First-principles data

Within r²SCAN+U, Mo₂NiO₄ (Cc, no. 9) is found to have a density of 6.28 g/cm³ and an energy above competing phases of 104 meV/atom.
Within r²SCAN+U, Ni3MnO6 (R3) is found to have a density of 5.85 g/cm³ and an energy above competing phases of 26 meV/atom.
Within r²SCAN+rVV10, CaSbAs2 (P-1) is found to have a density of 5.14 g/cm³, an energy above competing phases of 45 meV/atom, a cohesive energy of 3.40 eV/atom and a states at Fermi level of 0.03 per eV per atom.
Zn₂TeS (I4/mmm, no. 139) was studied in r²SCAN+rVV10, where its density equals 4.54 g/cm³, its energy above competing phases equals 270 meV/atom and its cohesive energy equals 2.72 eV/atom.
VScCoS₄ (Cm, no. 8) was studied in r²SCAN+rVV10, where its density equals 3.88 g/cm³, its energy above competing phases equals 94 meV/atom and its cohesive energy equals 5.08 eV/atom.
SnZn₂SiN₄ (P4₂/nnm, no. 134) was studied in r²SCAN+rVV10, where its density equals 5.78 g/cm³, its energy above competing phases equals 262 meV/atom and its cohesive energy equals 4.18 eV/atom.
CuNiO3 (Cmmm) was studied in r2SCAN, where its density equals 6.08 g/cm³, its cohesive energy equals 4.24 eV/atom and its states at Fermi level equals 0.293 per eV per atom.
Within r²SCAN+rVV10, TeS2 (P-3m1) is found to have a density of 4.32 g/cm³, an energy above competing phases of 85 meV/atom and a cohesive energy of 2.80 eV/atom.
Within r2SCAN, Al₂ZnBaS₅ (Pna2₁, no. 33) is found to have a density of 3.19 g/cm³ and a cohesive energy of 4.33 eV/atom.
CsLiMgH4 (Pm) was studied in r2SCAN, where its density equals 2.62 g/cm³, its energy above competing phases equals 25 meV/atom and its cohesive energy equals 2.25 eV/atom.
Within r²SCAN+rVV10, Sb₂O (R3̄m, no. 166) is found to have a density of 4.94 g/cm³, an energy above competing phases of 458 meV/atom, a cohesive energy of 3.13 eV/atom and a states at Fermi level of 0.13 per eV per atom.
Within r²SCAN+rVV10, WMnZn₂S₆ (P1, no. 1) is found to have a density of 4.80 g/cm³, an energy above competing phases of 75 meV/atom and a cohesive energy of 4.20 eV/atom.
PtMn₂SrTe₆ (P3̄m1, no. 164) was studied in r2SCAN, where its density equals 6.63 g/cm³, its energy above competing phases equals 130 meV/atom, its cohesive energy equals 3.40 eV/atom and its states at Fermi level equals 0.33 per eV per atom.
OsScO₄ (P2₁/c, no. 14) was studied in r2SCAN, where its density equals 7.38 g/cm³, its energy above competing phases equals -25 meV/atom and its cohesive energy equals 6.19 eV/atom.
Within r2SCAN, CdNa₄OF₄ (I4/mmm, no. 139) is found to have a density of 3.99 g/cm³, an energy above competing phases of 31 meV/atom and a cohesive energy of 3.75 eV/atom.
Y2RuO6 (C2/c) was studied in r2SCAN, where its density equals 5.45 g/cm³, its energy above competing phases equals 132 meV/atom and its cohesive energy equals 6.01 eV/atom.